Simulation summary

[r²SCAN+SOC] NbSe2 (P63/mmc): mean density of states in a window of roughly ±0.4 eV centred on E_F = 0.601 states/eV per atom
[HSE06 hybrid DFT] Ag3Cu2Al3 (P3m1), neutral point defect Va_Cu (next to 3 Al and 9 Cu), 32-atom supercell: mean density of states in a window of roughly ±0.4 eV centred on E_F = 0.250 states/eV per atom
[r²SCAN-L] MgHfTi2C (P4/mmm), neutral point defect Va_Ti, 30-atom supercell: mean density of states in a window of roughly ±0.4 eV centred on E_F = 0.673 states/eV per atom
[HSE06 hybrid DFT] LaY2Ni4Zn2 (C2/m), point defect Ti_Y, 1/8 substitution: mean density of states in a window of roughly ±0.4 eV centred on E_F = 0.513 states/eV per atom
[HSE06 hybrid DFT] Ta6RhPt5 (Immm), neutral Ta vacancy (next to 7 Pt, 1 Rh and 4 Ta), 36-atom cell: mean density of states in a window of roughly ±0.4 eV centred on E_F = 0.505 states/eV per atom
[DFT (PBEsol)] TiCuGa (P-62m): mean density of states in a window of roughly ±0.4 eV centred on E_F = 0.636 states/eV per atom
[DFT (PBEsol)] Hf4Bi7Sb (I-42m) (remark: doubtful): mean density of states in a window of roughly ±0.4 eV centred on E_F = 0.365 states/eV per atom
[r²SCAN+SOC] Hf2TaNb3C6 (P-3m1), neutral point defect Va_Hf, 36-atom supercell: mean density of states in a window of roughly ±0.4 eV centred on E_F = 0.256 states/eV per atom
[r2SCAN meta-GGA] Be17Hf2 (R-3m), point defect Ti_Hf, 1/4 substitution: mean density of states in a window of roughly ±0.4 eV centred on E_F = 0.158 states/eV per atom
[HSE12s] Sc5Ga2Sn (Fmmm), Pb substituting for Sn, 1 in 4: mean density of states in a window of roughly ±0.4 eV centred on E_F = 0.648 states/eV per atom
[rev-vdW-DF2] La3Ru2Sn7 (P2/m), Sb substituting for Sn (site 3 of 4), 1 in 14: mean density of states in a window of roughly ±0.4 eV centred on E_F = 0.583 states/eV per atom
[HSE12s+SOC] Zr2NiSi3 (Fmmm), point defect Ti_Zr (next to 2 Ni and 10 Si), 1/8 substitution: mean density of states in a window of roughly ±0.4 eV centred on E_F = 0.225 states/eV per atom